Q: What does r²SCAN give for FeCo2 (P4/mmm)?
A: The ratio of the second-greatest to the greatest of the three principal plasma energies is 1, the share of sunlight that a flat surface absorbs is 35 %, the transmittance of daylight through a film 200 nm thick is 0.00 %, the plasmonic quality −ε1/ε2 at 555 nm is 0.00, the reflectance at 555 nm is 50 % and the contrast of the reflectance between polarisations at 555 nm is 0 points.

Q: What does r2SCAN+rVV10 give for HfW2O8 (C2/m)?
A: The lattice thermal conductivity along a at 300 K by the Boltzmann equation in r2SCAN is 4.40 W/(m K), the lattice thermal conductivity along b at 300 K by the Boltzmann equation in r2SCAN is 4.55 W/(m K), the lattice thermal conductivity along c at 300 K by the Boltzmann equation in r2SCAN is 2.18 W/(m K), the free path beyond which half of the heat is carried at 300 K by the Boltzmann equation in r2SCAN is 19.6 nm, the mean lattice thermal conductivity with one isotope of each element at 300 K by the Boltzmann equation in r2SCAN is 3.77 W/(m K) and the share of the heat-carrying phonons' scattering that is by four-phonon collisions at 300 K by the Boltzmann equation in r2SCAN is 12.6 %.

Q: What does r2SCAN, from the Fermi surface give for BaPt2Al (Pnma)?
A: The mean plasma frequency is 3.79 eV.

Task: estimate the r²SCAN result for Sr3(BO3)2 (R-3c).
Answer: lattice thermal conductivity in r2SCAN at 300 K in the best direction 1.31 W/(m K)

Q: What does r²SCAN give for Fe2Ni3(11-2) surface (C2/m)?
A: The surface energy is 2.15 J/m².

Q: What does r2SCAN+D4 give for alpha-Zn2V2O7?
A: The formation energy is -2.27 eV per atom.

Task: estimate the r2SCAN+rVV10 result for Cs2WO4 (Pnma).
Answer: formation energy -2.40 eV per atom

Q: What does r2SCAN+rVV10 give for the (103) surface of In3SbTe2 (Immm)?
A: The work function is 4.33 eV.

Q: What does Slack's formula on r2SCAN's elastic constants give for CaGeO3 (P-1)?
A: The lattice thermal conductivity at 300 K by Slack's formula is 2.0 W/(m K).

Task: estimate the r2SCAN+U result for MnGa(BO3)2 (P-1).
Answer: bulk modulus 182 GPa

Q: What does HSE06 give for ordered Sr0.5Ca1.5Si (P21/m)?
A: The calculated band gap is 0.78 eV.

Q: What does r2SCAN+rVV10 give for BaAl3Si (I4mm)?
A: The net magnetic moment is 0.00 μB per atom.

Task: estimate the Meep, on r2SCAN result for Zr2ZnN (Cmcm).
Answer: wire-grid extinction ratio at 248 nm 31.7 dB and wire-grid transmittance at 248 nm 44 %

Q: What does r²SCAN give for Sc6IrZnO (F-43m)?
A: The shear modulus is 33 GPa and the Young's modulus is 90 GPa.

Task: estimate the r2SCAN+rVV10 result for K2Pb2Ge2O7 (P-3).
Answer: net magnetic moment 0.00 μB per atom

Task: estimate the PBEsol, for the best-conducting or the mean polarisation result for Sc4CSb2 (I4/mmm) (wavelength: 633, thickness: 10) (remark: above a zero of ε1 at 0.48 eV that is too damped to count).
Answer: energy of the lowest plasmon for the best-conducting or the mean polarisation 15.59 eV

Q: What does HSE06 give for SiTe (Cmc21)?
A: The calculated band gap is 0.96 eV.
As measured, SiTe (amorphous) has an optical gap of 1.24 eV (mobility edge to mobility edge transition, pump-probe reflectivity).

Task: estimate the Boltzmann equation in r2SCAN result for PtIn6Ge2O9 (Fm-3m).
Answer: share of the lattice thermal conductivity that is tunnelling between modes at 300 K by the Boltzmann equation in r2SCAN 20.02 %, ratio of the best direction's lattice thermal conductivity to the worst's at 300 K by the Boltzmann equation in r2SCAN 1.00, lattice thermal conductivity in its worst direction at 300 K by the Boltzmann equation in r2SCAN 2.08 W/(m K), mean width of the phonons, as a share of their frequency, at 300 K by the Boltzmann equation in r2SCAN 4.86 % and mean lattice thermal conductivity in r2SCAN at 300 K 2.08 W/(m K)

Task: estimate the r2SCANh result for NaCaBe2(BO3)2F (Cc) (remark: without LO-TO splitting).
Answer: highest zone-center phonon frequency 1317 cm⁻¹

Task: estimate the r²SCAN result for La3Zn4Ge4 (Immm).
Answer: net magnetic moment 0.00 μB per atom

Q: What does r²SCAN give for Sc5P4S (I4/m)?
A: The shear modulus is 74 GPa and the Young's modulus is 179 GPa.

Task: estimate the r²SCAN result for CaCd2Sb2 (P-3m1).
Answer: net magnetic moment 0.00 μB per atom

Task: estimate the Meep, on r2SCAN result for Co (P4132).
Answer: wire-grid extinction ratio at 193 nm 11.3 dB and wire-grid transmittance at 193 nm 23 %

Task: estimate the r²SCAN result for SmCu2Ge2 (I4/mmm) (remark: 4f levels left out).
Answer: calculated band gap 0.00 eV

Q: What does r²SCAN give for Hf2Ir6B (Fm-3m)?
A: The net magnetic moment is 0.00 μB per atom.

Task: estimate the r2SCAN+U result for Ca2W3O8 (Cm).
Answer: bulk modulus 147 GPa

Q: What does r2SCAN, with independent particles give for TiTaN2 (P4/mmm)?
A: The film's extinction coefficient k at 248 nm is 1.09 and the film's refractive index n at 248 nm is 2.20.

Q: What does r2SCANh give for CsLaO2 (P63/mmc)?
A: The volume is 21.1 Å³ per atom.

Task: estimate the PBEsol result for stannite-type CuZn2InSe4 (temperature: 300).
Answer: lattice thermal conductivity in its best direction at 300 K by the Boltzmann equation in PBEsol 9.29 W/(m K), mean lattice thermal conductivity with one isotope of each element at 300 K by the Boltzmann equation in PBEsol 9.37 W/(m K), share of the heat-carrying phonons' scattering that is by four-phonon collisions at 300 K by the Boltzmann equation in PBEsol 16.5 %, free path beyond which half of the heat is carried at 300 K by the Boltzmann equation in PBEsol 147.9 nm, lattice thermal conductivity along a at 300 K by the Boltzmann equation in PBEsol 9.29 W/(m K) and lattice thermal conductivity along b at 300 K by the Boltzmann equation in PBEsol 9.29 W/(m K)

Task: estimate the PBEsol result for ilmenite NaNbO3.
Answer: density 4.25 g/cm³ and energy above competing phases -46 meV/atom
Experiment gives NaNbO3 (natroniobite) a density of 4.4 g/cm³ (natural mineral).

Task: estimate the r²SCAN result for YSc2S3 (P-3m1).
Answer: volume 18.8 Å³ per atom

Q: What does r2SCAN+U give for CaV4O10 (Pmm2)?
A: The calculated band gap is 0.32 eV.